Computed values

* Si-O scission by H₃PO₄(aq) in Si(OH)₃-OSn(OH)₃ (Sn silicate cluster), 3 further explicit waters, etchant at 1 mol/L, associative path: r2SCAN-D4/SMD//B3LYP-D4 (remark: this method missed its lab check; includes the metal's uptake of water; the metal may hold too few waters; forms with a further bridge, which can be much lower, were left out) Gibbs energy of the fourth intermediate relative to the separated reactants (adduct, 25 °C) 1.1 kJ/mol, Gibbs energy of the product complex relative to the separated reactants (25 °C) -50.2 kJ/mol